compound, space group, method, density of states within about 0.2 eV of the Fermi level [states/eV per atom]
Ca5Ag, "C2/m, No. 12", r2SCAN+rVV10, 0.966